Calculated properties

Q: What does r²SCAN give for Ba1 Y2 Zn6 (No. 191)?
A: The interband part of Im ε(ω) at a photon energy of 3 eV is 8.6 and the interband part of Im ε(ω) at a photon energy of 5 eV is 6.0.

Task: estimate the HSE06 result for CsLiMnCl4 (P21/m).
Answer: calculated minimum direct band gap 5.48 eV